DFT results

* reaction Ru(acac)2(CO)2* + O* → Ru(acac)(CO)2* + CH3C(O)2CHC(CH3)O* on Ru(10-15) precovered with 5.9 O per nm², 1.69 nm² cell, acac: acetylacetonate: r2SCAN+rVV10//rev-vdW-DF2 (remark: the same calculation in rev-vdW-DF2 missed its lab check on clean surfaces' barriers; the layer rearranges into a higher form than its reference, and a lower one may exist; the barrier may be too high, as the path starts above the reactants' lowest state; the saddle has no imaginary mode on a rigid slab; the search may have missed a lower arrangement of the layer; DFT didn't follow the whole path) activation barrier with respect to the separately adsorbed reactants 2.38 eV
* the reaction N2H4* → 2 NH2* on Ir(111) precovered with 7.8 Cl per nm², 1.03 nm² cell: RPBE//rev-vdW-DF2 (remark: the search may have missed a lower arrangement of the layer; any barrier to entering the layer is left out; the saddle is mainly another motion than the bond's breaking) TS energy vs. gas-phase reactant 0.19 eV
* Si2H6* scission to SiH3SiH2* + H* on Si-terminated CoSi2 (111) precovered by 3.4 C5H4Et (EtCp) nm⁻², 1.49 nm² surface supercell: RPBE//rev-vdW-DF2 (remark: the layer has a lower arrangement that the search missed; the barrier may be too high, as the path starts above the reactants' lowest state; a lower path may have been missed) TS energy vs. gas-phase reactant 3.24 eV
* the aqueous cleavage of the Si-N bond of Si(OH)3-NHSiH3 (a cluster model of silicon nitride) by HF2⁻, no further explicit waters, etchant at 1 mol/L, associative path: ωB97M-V/SMD//B3LYP-D4 (remark: this method missed its lab check; with so few waters the separated reactants lie too high, so the etchant seems too reactive) complexation free energy at 25 °C (reactant complex minus separated reactants) -5.0 kJ/mol, ΔG of TS1 for Si-F bond formation at 25 °C with respect to the separate reactants 23.0 kJ/mol, ΔG of the first intermediate (adduct) vs. separated reactants at 25 °C 8.6 kJ/mol, Gibbs free energy of the second transition state (H transfer) relative to the separated reactants at 25 °C 36.2 kJ/mol, ΔG of the second intermediate vs. separated reactants (adduct, 25 °C) 3.9 kJ/mol, G_rel of the 3rd TS (Si-N bond-breaking step, T = 25 °C, zero at isolated reactants) 6.4 kJ/mol